First-principles data

[DFT (r2SCAN)] rhombohedral Hf3Zn5 (No. 166), neutral hafnium monovacancy (VHf), at the Hf-rich extreme: formation enthalpy = 1.26 eV
[r2SCAN+rVV10] trigonal Li5InTe3 (No. 164), neutral tellurium monovacancy (VTe), at the Te-rich extreme: formation enthalpy = 2.69 eV
[DFT (r2SCAN)] Mg32Pt17 (P-4m2), neutral Pt vacancy, Pt-rich: formation enthalpy = 0.41 eV
[DFT (r2SCAN)] trigonal NiIr2O6 (No. 150), neutral oxygen monovacancy (VO), at the O-rich extreme: formation enthalpy = 3.21 eV
[DFT (r2SCAN)] tetragonal Ba2CuRuO6 (No. 123), neutral oxygen monovacancy (VO), at the O-rich extreme: formation enthalpy = 0.63 eV
[DFT (r2SCAN)] rhombohedral CuAu3Be4 (No. 146), neutral copper monovacancy (VCu), at the Cu-rich extreme: formation enthalpy = 0.94 eV
[DFT (r2SCAN)] tetragonal Li4Ag5CuCd4In8Ga2S24 (No. 81), neutral silver monovacancy (VAg), at the Ag-rich extreme: formation enthalpy = 1.32 eV
[DFT (r2SCAN)] hexagonal Y5Ir13 (No. 187), neutral iridium monovacancy (VIr), at the Ir-rich extreme: formation enthalpy = 0.66 eV
[DFT (r2SCAN)] Hg2Ru2O7 (Fd-3m), neutral O vacancy, O-rich: formation enthalpy = 1.21 eV
[DFT (r2SCAN)] tetragonal LiCoPt2 (No. 123), neutral cobalt monovacancy (VCo), at the Co-rich extreme: formation enthalpy = 0.74 eV
[DFT (r2SCAN)] Sc2CuAu (Fm-3m), neutral Au vacancy, Au-rich: formation enthalpy = 2.47 eV
[DFT (r2SCAN)] monoclinic Mg7Ge9O24 (No. 3), neutral germanium monovacancy (VGe), at the Ge-rich extreme: formation enthalpy = -0.47 eV
[DFT (r2SCAN)] trigonal PbPa2O6 (No. 162), neutral oxygen monovacancy (VO), at the O-rich extreme: formation enthalpy = 5.76 eV
[r2SCAN+U] CaMnSi2O6 (C2/c), neutral Si vacancy, Si-rich: formation enthalpy = 9.41 eV
[DFT (r2SCAN)] orthorhombic MgNiIr (No. 74), neutral magnesium monovacancy (VMg), at the Mg-rich extreme: formation enthalpy = 2.58 eV
[r2SCAN+U] monoclinic ordered LaW0.5Mo0.5O3 (No. 14), neutral molybdenum monovacancy (VMo), at the Mo-rich extreme: formation enthalpy = 0.60 eV